the step Si₃H₈* + Cl* → SiH₃SiH₂SiH₂* + HCl* on NbSi₂(10-12) with Si termination was studied in optB88-vdW//rev-vdW-DF2 (remark: the same calculation in rev-vdW-DF2 missed its lab check; a lower path, on which other bonds change too, may exist), where its activation barrier from the separately adsorbed reactants equals 1.73 eV.
A magnesium atom occupying an aluminum lattice site (Mg_{Al}) in tetragonal niobium trialuminide (Al₃Nb) (#139) (Al site (2b) in the TiAl3-type structure) was studied in PBEsol + defect scattering theory (remark: not checked against measurements; only the initial slope, as a whole at.% may add far less; may not be converged with the cell's size), where its residual resistivity in the dilute limit (averaged over directions) equals 13.5 μΩ cm per at.%.